Computed values

According to PBE, Mg₂HfTiO₆ (Fm-3m, No. 225) has a mean electron mass of 0.28 electron masses.

At the r²SCAN level, ordered Si₀.₂₅Ge₀.₇₅O₂ (C2, No. 5) (uniaxial strain ε = +1% along [100]) shows a hole mass (harmonic mean over directions) of 2.743 m_e, an energy relative to the unstrained cell of 0.177 meV/atom and a uniaxial stress, positive in tension of 0.394 GPa.

At the PET-OMat-S (machine-learned potential) level, ZrNb₂ (Fd-3m, No. 227) shows a volume of 20.4 Å³ per atom.

According to PBEsol, SnGe5N8 (Pm) (remark: doubtful) has a hole mass (harmonic mean over directions) of 4.629 m_e.

According to PBEsol, a two-dimensional structure of gallium monosulfide (GaS) has an electron affinity of 3.77 eV.

According to revTPSS, LaYN₂ (P4/mmm, No. 123) has an energy of formation of -1.50 eV per atom.

At the PBEsol level, LiZnH₂ (P4/mmm, No. 123) shows an energy of formation of -0.04 eV per atom.

At the PBE level, SrTi₂ZrO₆ (P4/mmm, No. 123) (remark: doubtful: it includes the strain energy of another functional's geometry) shows an energy of formation of -2.88 eV per atom.

According to PET-OMat-S (machine-learned potential), InGaPSb (P3m1) (on the lattice of InGaAsSb) has a lowest optical phonon at the zone centre (negative if imaginary) of 45.41 cm⁻¹.

At the PBE level, Cu₂GaAlSe₄ (I-4, No. 82) shows a volume of 22.5 Å³ per atom.

At the PET-MAD-S 1.6 (machine-learned potential) level, NbTiS₄ (P-6m2, No. 187) (remark: doubtful: it includes the strain energy of another functional's geometry) shows an energy of formation of -1.29 eV per atom.

At the PET-OMat-S (machine-learned potential) level, lanthanum monoxide (LaO) (Fm-3m, No. 225) (fixed CeO cell) (remark: without LO-TO splitting) shows a top optical phonon of 372 cm⁻¹.

At the PET-OMat-S (machine-learned potential) level, Ce₄MnFe₃Si₄ (P-4m2, No. 115) shows an elastic constant C44 of 7.20 GPa and a Poisson's ratio (Hill average) of 0.344.

According to HSE06, Na₂LiS₃ (Amm2, No. 38) ((001) biaxial strain, ε = -1%) has a computed band gap of 1.60 eV.

At the PBEsol level, MgCdSnGeO₆ (R3, No. 146) shows a lattice constant a of 5.252 Å, a lattice constant c of 13.78 Å, a density of 6.418 g/cm³, a mean distance to the nearest neighbour of 1.971 Å, a shortest distance from Cd to its first shell of neighbours of 2.167 Å and a longest distance from Cd to its first shell of neighbours of 2.167 Å.

At the EAM (force field) level, TiCu (R-3m, No. 166) (remark: doubtful: it relaxed to a cell whose proportions differ from the given one's by over 8%) shows an elastic constant C44 of 32.59 GPa, a Poisson's ratio (Hill average) of 0.355, a longitudinal speed of sound in a polycrystal of 4.579 km/s, a transverse speed of sound in a polycrystal of 2.171 km/s and an elastic Debye temperature of 294.7 K. Experimentally, Cu0.5Ti0.5 (alloy, amorphous) has a Debye temperature of 326 K (calorimetric, melt-spun ribbon, from low-temperature T^3 term, pulse calorimetry). Experimentally, TiCu (amorphous) has a Poisson's ratio of 0.36 (293 K).

According to PW91, Mg₂SeSO₂ (R3m, No. 160) has a density of states within about 0.2 eV of the Fermi level of 0.235 states/eV per atom.

At the PBE level, ScLuO3 (C2/m) shows an energy of formation of -3.53 eV per atom.

According to PBEsol, Co₄Ti₃Al (Im-3m, No. 229) has a density of states within about 0.2 eV of the Fermi level of 0.849 states/eV per atom, a spin polarisation near the Fermi level of 25.93 % and a largest spin moment on one atom of 0.554 μB.

According to PBEsol, Au₂CuSn (P2₁/m, No. 11) has a density of states within about 0.2 eV of the Fermi level of 0.283 states/eV per atom.

At the LDA level, SrCaO2 (P4/mmm) shows a computed band gap of 3.10 eV.

According to PBE, Mo₃Co (P4/mmm, No. 123) has an energy of formation of 0.17 eV per atom.

At the PBE+U level, K₆FeO₄ (P6₃mc, No. 186) shows an energy of formation of -1.35 eV per atom.

At the rSCAN level, ordered In₀.₅Ga₀.₅Se (P-6m2, No. 187) shows a computed band gap of 0.88 eV.

At the WC level, ZnPbSeTe (P3m1) shows an energy of formation of -0.26 eV per atom.

According to r²SCAN, TaVC (P3m1, No. 156) has a lattice constant a of 3.014 Å, a lattice constant c of 4.727 Å, a density of 10.89 g/cm³ and a mean distance to the nearest neighbour of 2.092 Å.

According to SevenNet-0 (machine-learned potential), MnFe₃Ge₈ (C222, No. 21) has an energy of formation of -0.09 eV per atom.

According to LDA, CsAu2Br3 (Cmcm) (remark: doubtful: it includes the strain energy of another functional's geometry) has an energy of formation of -0.70 eV per atom.

According to PET-OMAD-S (machine-learned potential), ScSb₃Se₃Te₃ (Cm, No. 8) (remark: doubtful: it includes the strain energy of another functional's geometry) has an energy of formation of -0.41 eV per atom.

According to PBEsol, GeHfO₄ (P2₁/m, No. 11) (uniaxial strain ε = +3% along [100]) has a lattice constant a of 6.225 Å, a lattice constant b of 3.895 Å, a lattice constant c of 8.771 Å, a density of 4.921 g/cm³, a mean distance to the nearest neighbour of 1.833 Å and a shortest distance from O to its first shell of neighbours of 1.740 Å.

At the SevenNet-0 (machine-learned potential) level, BaCa₂PbO (P4/mmm, No. 123) shows a lowest optical phonon at the zone centre (negative if imaginary) of 25.43 cm⁻¹.

According to PBE, Ga₆PNAs₃Sb (Cm, No. 8) ((010) biaxial strain, ε = -1%) has a density of states within about 0.4 eV of the Fermi level of 0.086 states/eV per atom, an energy relative to the unstrained cell of 1.885 meV/atom and a mean in-plane stress, positive in tension of -1.440 GPa.